According to r2SCAN on HSE06 geometries, a Mg_{B} center in c-BN (charge +1, spin 1, about C3v symmetry, nucleus: N with 3 B at 1.51 to 1.53 Å and 1 Mg at 1.85 Å, with the most spin, mean of 3 alike) (remark: probably depends on the cell's size) has a quadrupolar coupling constant CQ for nitrogen-14 of -1.38 MHz and a ∫(ρ↑ − ρ↓) dV over the atom's Voronoi cell of 0.222 electrons.